DFT results

[GGA-PBEsol] AlZnAsSe in R3m: Debye temperature Θ_D from the average sound velocity = 322.9 K
[GGA-PBEsol] Zn3Be3S4Te2 in P3m1: Debye temperature Θ_D from the average sound velocity = 371.8 K
[GGA-PBEsol] Al4IrNi2Co in Pmmm: Debye temperature Θ_D from the average sound velocity = 477.3 K
[GGA-PBEsol] InGa2B2P5 in Cm: Debye temperature Θ_D from the average sound velocity = 500.7 K
[PET-OMAD-S (machine-learned potential)] TiPtSi in P63mc: Debye temperature Θ_D from the average sound velocity = 341.5 K
[GGA-PBEsol] BaHCl2 in P2/m: Debye temperature Θ_D from the average sound velocity = 215.0 K
[GGA-PBEsol] Sn2Pb2SeSTe2 in P2/m: Debye temperature Θ_D from the average sound velocity = 215.1 K
[GGA-PBEsol] WZr2N3 in Immm: Debye temperature Θ_D from the average sound velocity = 467.4 K